Formula; Space group; Case; experiment; Functional; Result
CmCl3(0001) slab; P63/m; 4.1 Å slab; -; r2SCAN+SOC; calculated bandgap 3.55 eV
Ta5Nb3Mn4In4; I4mm; -; -; r2SCAN meta-GGA; ΔHf 0.08 eV/atom
Ga2AlAsTe2S; Cm; -; -; MACE-MPA-0 (machine-learned potential); bulk modulus K 33 GPa
cubic AlAs; -; niobium atom occupying an aluminum lattice site, substituted fraction x = 1/27; undoped AlAs (cubic, F-43m): band gap 2.16 eV (indirect); r2SCAN meta-GGA; "calculated maximum bandgap in the neighbourhood of the Fermi energy 0.713 eV; calculated HOMO-LUMO gap 0.713 eV"